PBE run on Ga2Al2P3As(010) (Cm, No. 8), 7.8 Å film finished: average nearest-neighbor distance = 2.357 Å, slab thickness between the outermost nuclei = 6.591 Å, shortest interatomic distance = 2.313 Å